Q: What does r2SCAN give for substitutional Cu on the Si site at the C-core 90° Shockley partial in cubic silicon carbide [F-43m] (Burgers vector 1/6⟨112⟩, line along ⟨110⟩, glide plane (111), core structure: glide set, with the double-period reconstruction, one defect per 12.3 Å of line)?
A: The distance between Cu and its closest neighboring atom at the core, charge 0 is 1.93 Å, the q_Löwdin(Cu) at the dislocation core, defect charge q = 0 is 1.01 e, the Hirshfeld moment on the Cu atom at the dislocation core (q = 0) is 0.06 μB, the distance of the lowest-energy site from the dislocation core centre, charge state 0 is 0.9 Å and the excess Voronoi volume of its most stable site in the clean dislocation core, for charge state 0 is 5.1 %.